First-principles data

Task: estimate the LAK on r²SCAN geometries result for a Ga atom (bonded to 4 O; 3.47 Å from the defect) at interstitial H (charge +1; as a hydroxyl; nearest metals Ga at 2.6 Å, Zn at 2.7 Å, In at 2.7 Å, In at 3.0 Å and In at 3.0 Å) in non-crystalline InGaZnO$_4$ formed by cooling at 270 kelvin per picosecond (remark: such values missed their lab check; a learned potential made the glass; includes a lasting rearrangement of the glass).
Answer: ⁷¹Ga C_Q 9.4 MHz

Q: What does PBEsol give for the Σ5 (210)[001] symmetric tilt grain boundary in CsCl-type RhAl (remark: not checked against measurements)?
A: The separation work is 3.28 J m⁻².

Q: What does a collision-limit estimate on ωB97M(2)//PBE0-D3(BJ) with Lindemann falloff give for the gas-phase reaction SiH2F2 → SiHF2 + H (remark: not checked against measurements)?
A: The common logarithm of an upper bound to k in s⁻¹ at 300 °C, N$_2$ bath gas at 100 Pa is -22.1.

Task: estimate the HSE06-D3//r²SCAN+rVV10 result for SiCl4 adsorbed on bare InAs(110) (coverage 0.64 per nm², intact) (remark: the same calculation in r2SCAN+rVV10 missed its lab check; at best metastable, as a reacted form is lower in r2SCAN+rVV10).
Answer: binding energy to the surface (negative if bound) -0.69 eV

Task: estimate the transition-state theory with Eckart tunneling on PBE0-D3(BJ)//ωB97X-D3(BJ) result for the gas-phase addition reaction of OsO$_4$ with HCl giving OsO$_3$(OH)Cl (remark: not checked against measurements; may be far slower at low pressure).
Answer: log10 rate constant (cm3 molecule-1 s-1, 100 °C, high-P limit) -23.8, log10 rate constant (cm3 molecule-1 s-1, 200 °C, high-P limit) -21.4, log10 rate constant (cm3 molecule-1 s-1, 300 °C, high-P limit) -19.8 and log10 rate constant (cm3 molecule-1 s-1, 400 °C, high-P limit) -18.7

Q: What does optB88-vdW//r²SCAN+rVV10 give for the reaction Hf(OiPr)4 → C12H27HfO4* + H* (by C-H scission; Hf(OiPr)4 = tetraisopropoxohafnium) at a full inhibitor layer of aniline (bound by aniline → C6H6N* + ½ H2; 1.9 per nm²), less one molecule per cell, on clean (0001) facet of Ru (1.57 nm² cell) (remark: not checked against measurements)?
A: The transition-state level, with the zero of energy at the separated reactants is -1.47 eV, the surface reaction barrier starting from the adsorbed state is 0.92 eV, the change in transition-state energy due to the inhibitor (inhibited − uninhibited, most favorable site on each) is 0.66 eV and the reaction energy before product desorption, relative to the separated reactants is -2.13 eV.

Task: estimate the B2GP-PLYP-D3(BJ)//ωB97X-D3(BJ) result for the splitting of a free TaClBr molecule into neutral TaCl and Br fragments (remark: not checked against measurements; includes a large, rough spin-orbit shift; a ground state's spin is unsure; spin-contaminated).
Answer: bond dissociation energy (BDE) at 0 K 4.52 eV

Task: estimate the rev-vdW-DF2 result for the reaction C5H6* → C5H5* + H* on the Al-terminated Al$_3$Ta(110) surface (remark: this method missed its lab check).
Answer: energy barrier for the surface reaction from the adsorbed initial state 0.57 eV and E$_{TS}$ relative to the gas-phase reactant -0.34 eV